In$_{4}$As$_{3}$Bi [P$\bar{4}$3m, no. 215] by r2SCAN meta-GGA => formation enthalpy -0.28 eV per atom
RuIrGeSi [P4mm, no. 99] by r2SCAN+SOC => formation enthalpy -0.26 eV per atom
ScHfIr$_{2}$ [I4/mmm, no. 139] by HSE06 hybrid DFT (remark: doubtful: it includes the strain energy of another functional's geometry) => formation enthalpy -1.15 eV per atom
wurtzite-derived Zn$_{3}$MoN$_{4}$ by r2SCAN+rVV10 => formation enthalpy -0.39 eV per atom
SrSn$_{3}$Se$_{4}$ [Cmmm, no. 65] by DFT (PBEsol) => formation enthalpy -0.83 eV per atom
Sc3Ru2In3 [P-62m] by HSE06 hybrid DFT => formation enthalpy -0.52 eV per atom
AgInGeO$_{4}$ [I$\bar{4}$, no. 82] by HSE06 hybrid DFT => formation enthalpy -1.28 eV per atom
Zn$_{5}$S$_{3}$Te$_{2}$ [I$\bar{4}$m2, no. 119] by DFT (PBEsol) => formation enthalpy -0.61 eV per atom
Ba$_{3}$Y [Fm$\bar{3}$m, no. 225] by PET-OMat-S (machine-learned potential) => formation enthalpy 0.22 eV per atom
YAgAs [P-6m2] by TM => formation enthalpy -0.74 eV per atom
K$_{2}$PbBi$_{2}$ [Ibam, no. 72] by DFT (PBEsol) => formation enthalpy -0.16 eV per atom
Mn3HgTe4 [P1] by r2SCAN meta-GGA => formation enthalpy -0.50 eV per atom
LaIn$_{2}$HgSi [I4mm, no. 107] by HSE06 hybrid DFT => formation enthalpy -0.30 eV per atom
Al5PN2Sb2 [Imm2] by r2SCAN meta-GGA => formation enthalpy -0.42 eV per atom
Ta$_{2}$W$_{4}$Nb [R$\bar{3}$m, no. 166] by r2SCAN meta-GGA => formation enthalpy -0.07 eV per atom
BaCuInSn$_{2}$ [Imm2, no. 44] by HSE06 hybrid DFT => formation enthalpy -0.43 eV per atom
Cd$_{2}$MgS$_{2}$Te [P3m1, no. 156] by DFT (PBEsol) => formation enthalpy -0.72 eV per atom
RbAgI2O6 [Pm] by DFT (PBEsol) => formation enthalpy -0.65 eV per atom
BaAl3Si [I4mm] by rev-vdW-DF2 (remark: doubtful: it includes the strain energy of another functional's geometry) => formation enthalpy -0.30 eV per atom
MnFeAl [P4/nmm, no. 129] by DFT-LDA (remark: doubtful) => formation enthalpy -0.29 eV per atom
SnGeBi$_{2}$Te$_{5}$ [R3m, no. 160] by SCAN+rVV10 => formation enthalpy -0.12 eV per atom
InAlSe$_{2}$ [P$\bar{1}$, no. 2] by DFT-LDA => formation enthalpy -0.65 eV per atom
TiNbCN [P4/mmm, no. 123] by r2SCAN meta-GGA => formation enthalpy -1.28 eV per atom
Al$_{7}$P$_{4}$Sb$_{3}$ [R3m, no. 160] by r2SCAN meta-GGA => formation enthalpy -0.45 eV per atom